Compound, System, Functional, Remark, Result
4H-silicon carbide, "F-Si pair (F(i)–Si(C)), cubic-like C lattice site (k), N↑ − N↓ = 1 at charge +2 and 0 at charge +1 (moments in μB), local-minimum but not lowest-energy structure at charge +2", r2SCAN, one charge is never the lowest (negative U); one charge would lose its carrier to a band, mass-weighted displacement ΔQ between the charge states (+2/+1) 1.14 amu^½ Å; largest displacement of an atom between the charge states (+2/+1) 0.15 Å
θ-aluminum oxide, "O vacancy (VO), O site with 3 Al ligands, mean bond length 1.83 Å, net spin moment 1 μB when the charge is +1 and 0 μB when it is 0, metastable geometry at charge 0", HISS, one charge is never the lowest (negative U), mass-weighted displacement ΔQ between the charge states (+1/0) 2.20 amu^½ Å; largest displacement of an atom between the charge states (+1/0) 0.26 Å